TaAs (space group I41md), -1% uniaxial strain along [100] by r2SCAN+D3(BJ)-ATM -> total energy per atom referenced to zero strain 1.050 meV atom⁻¹, uniaxial stress (tension positive) -1.881 GPa
PtCo₂CuRuAl₅ (space group Cm), uniaxial [010] strain of -1.5% by SevenNet-l3i5 (machine-learned potential) -> total energy per atom referenced to zero strain 1.447 meV atom⁻¹, uniaxial stress (tension positive) -2.155 GPa